Task: estimate the r²SCAN result for Sn<sub>3</sub>In<sub>3</sub>La<sub>2</sub> [Pmmm, #47] (remark: metallic, and in good metals electrons carry most of the heat).
Answer: B/G 2.13, longitudinal elastic wave velocity (v<sub>l</sub>) 3.54 km/s, transverse acoustic velocity 1.90 km/s, average sound velocity 2.13 km/s, Debye characteristic temperature 210 K and κ<sub>L</sub>,min 0.45 W m-1 K-1

Q: What does r²SCAN give for AlRu<sub>3</sub>Hf<sub>2</sub> [P4/mmm, #123] (remark: metallic, and in good metals electrons carry most of the heat)?
A: The B/G is 2.06, the longitudinal elastic wave velocity (v<sub>l</sub>) is 5.37 km/s, the transverse acoustic velocity is 2.91 km/s, the average sound velocity is 3.25 km/s, the Debye characteristic temperature is 387 K and the κ<sub>L</sub>,min is 0.99 W m-1 K-1.

Q: What does r2SCAN+rVV10 give for CuPd<sub>2</sub>Ba<sub>6</sub> [C2/m, #12] (remark: metallic, and in good metals electrons carry most of the heat)?
A: The B/G is 2.19, the longitudinal elastic wave velocity (v<sub>l</sub>) is 2.12 km/s, the transverse acoustic velocity is 1.13 km/s, the average sound velocity is 1.26 km/s, the Debye characteristic temperature is 106 K and the κ<sub>L</sub>,min is 0.19 W m-1 K-1.

Q: What does r²SCAN give for MoGdO<sub>4</sub>F [P2<sub>1</sub>/c, #14]?
A: The B/G is 2.36, the longitudinal elastic wave velocity (v<sub>l</sub>) is 4.94 km/s, the transverse acoustic velocity is 2.57 km/s, the average sound velocity is 2.88 km/s, the Debye characteristic temperature is 352 K and the κ<sub>L</sub>,min is 0.95 W m-1 K-1.

Task: estimate the r²SCAN result for CuAlTeSe [I212121].
Answer: B/G 2.16, longitudinal elastic wave velocity (v<sub>l</sub>) 4.46 km/s, transverse acoustic velocity 2.39 km/s, average sound velocity 2.67 km/s, Debye characteristic temperature 273 K and κ<sub>L</sub>,min 0.61 W m-1 K-1

Q: What does r²SCAN give for Rh<sub>5</sub>Ti<sub>4</sub>Ca [P4/mmm, #123] (remark: metallic, and in good metals electrons carry most of the heat)?
A: The B/G is 3.08, the longitudinal elastic wave velocity (v<sub>l</sub>) is 5.17 km/s, the transverse acoustic velocity is 2.46 km/s, the average sound velocity is 2.77 km/s, the Debye characteristic temperature is 328 K and the κ<sub>L</sub>,min is 0.89 W m-1 K-1.

Task: estimate the r²SCAN result for Sr3Ga3Si2 [Cmcm] (remark: metallic, and in good metals electrons carry most of the heat).
Answer: B/G 1.36, longitudinal elastic wave velocity (v<sub>l</sub>) 4.72 km/s, transverse acoustic velocity 2.88 km/s, average sound velocity 3.18 km/s, Debye characteristic temperature 321 K and κ<sub>L</sub>,min 0.67 W m-1 K-1

Q: What does r2SCAN+rVV10 give for CdRb<sub>2</sub>Cs<sub>2</sub>P<sub>2</sub> [R-3m, #166]?
A: The B/G is 2.55, the longitudinal elastic wave velocity (v<sub>l</sub>) is 2.65 km/s, the transverse acoustic velocity is 1.35 km/s, the average sound velocity is 1.51 km/s, the Debye characteristic temperature is 129 K and the κ<sub>L</sub>,min is 0.25 W m-1 K-1.

Q: What does r²SCAN give for Sc5Co4Cu [P4/mmm] (remark: metallic, and in good metals electrons carry most of the heat)?
A: The B/G is 1.70, the longitudinal elastic wave velocity (v<sub>l</sub>) is 5.65 km/s, the transverse acoustic velocity is 3.24 km/s, the average sound velocity is 3.60 km/s, the Debye characteristic temperature is 427 K and the κ<sub>L</sub>,min is 1.1 W m-1 K-1.

Q: What does r²SCAN give for Ba<sub>2</sub>AsF<sub>7</sub> [C2/c, #15]?
A: The B/G is 1.20, the longitudinal elastic wave velocity (v<sub>l</sub>) is 2.92 km/s, the transverse acoustic velocity is 1.84 km/s, the average sound velocity is 2.02 km/s, the Debye characteristic temperature is 235 K and the κ<sub>L</sub>,min is 0.56 W m-1 K-1.

Task: estimate the r²SCAN result for Al<sub>3</sub>RuBa [Pm-3m, #221] (remark: metallic, and in good metals electrons carry most of the heat).
Answer: B/G 1.47, longitudinal elastic wave velocity (v<sub>l</sub>) 5.65 km/s, transverse acoustic velocity 3.37 km/s, average sound velocity 3.73 km/s, Debye characteristic temperature 394 K and κ<sub>L</sub>,min 0.87 W m-1 K-1

Q: What does r²SCAN give for AlV<sub>3</sub>Nb<sub>2</sub> [P6<sub>3</sub>/mmc, #194] (remark: metallic, and in good metals electrons carry most of the heat)?
A: The B/G is 3.40, the longitudinal elastic wave velocity (v<sub>l</sub>) is 6.12 km/s, the transverse acoustic velocity is 2.81 km/s, the average sound velocity is 3.17 km/s, the Debye characteristic temperature is 381 K and the κ<sub>L</sub>,min is 1.1 W m-1 K-1.